Calculated properties

| Crystal | Symmetry | Case | Theory | Remark | Result |
|---|---|---|---|---|---|
| CaPtAl | Pnma | (100) surface, 3.5 Å film | DFT (r2SCAN) | doubtful | density of states within about 0.2 eV of the Fermi energy 0.545 states/eV per atom |
| tetragonal Na2H4AlO4Cl | P4/nmm | - | evGW0@r2SCAN | - | calculated maximum bandgap in the neighbourhood of the Fermi energy 8.205 eV; calculated occupied-unoccupied gap 8.205 eV |